Calculated properties

ZrSn3GeC3 (space group R3m); GGA-PBE; Sn4GeC3–Zr4GeC3 mixing energy (P-43m endmembers as reference) -3.113 meV/atom